Computed values

SrGa2Se2S2 (Cccm) was studied in r2SCAN+rVV10, where its √⟨u²⟩ per Cartesian component for Sr at 0 K equals 0.047 Å, its √⟨u²⟩ per Cartesian component for Ga at 0 K equals 0.044 Å, its √⟨u²⟩ per Cartesian component for Se at 0 K equals 0.044 Å and its √⟨u²⟩ per Cartesian component for S at 0 K equals 0.053 Å.

Within r2SCAN+U, orthorhombic Bi2CoRuO8 (Cmmm, orthorhombic) is found to have a √⟨u²⟩ per Cartesian component for Bi at 0 K of 0.028 Å, a √⟨u²⟩ per Cartesian component for Co at 0 K of 0.040 Å, a √⟨u²⟩ per Cartesian component for Ru at 0 K of 0.030 Å and a √⟨u²⟩ per Cartesian component for O at 0 K of 0.058 Å.

cubic Sm3Cu3Sb4 (I-43d, cubic) was studied in r2SCAN, where its √⟨u²⟩ per Cartesian component for Sm at 0 K equals 0.036 Å, its √⟨u²⟩ per Cartesian component for Cu at 0 K equals 0.045 Å and its √⟨u²⟩ per Cartesian component for Sb at 0 K equals 0.035 Å.

rhombohedral Cr2VMoO6 (R3, rhombohedral) was studied in r2SCAN+U, where its √⟨u²⟩ per Cartesian component for Cr at 0 K equals 0.036 Å, its √⟨u²⟩ per Cartesian component for V at 0 K equals 0.037 Å, its √⟨u²⟩ per Cartesian component for Mo at 0 K equals 0.031 Å and its √⟨u²⟩ per Cartesian component for O at 0 K equals 0.051 Å.